crystal & space group & system & theory & result \\
\hline
MgIr$_{2}$In & Fm$\bar{3}$m, #225 & (110) face, 11.1-Å-thick slab & MACE-MPA-0 (machine-learned potential) & surface energy 1.56 J/m² \\
L12-ordered CoPt$_{3}$ & - & Au$_\text{Pt}$ defect, 1 of 24 replaced & HSE & density of states within about 0.4 eV of the Fermi level 0.536 states/eV per atom; spin polarisation near the Fermi level -5.52 %; largest spin moment on one atom 2.498 μB \\
Pd$_{2}$Au$_{2}$Ag$_{3}$ & C2/m, #12 & (001) face, 12.5-Å-thick slab & vdW-DF-C09 & work function 4.36 eV \\
K$_{2}$HOCl & P2$_{1}$/m, #11 & - & SevenNet-0 (machine-learned potential) & volume 22.4 Å³ per atom \\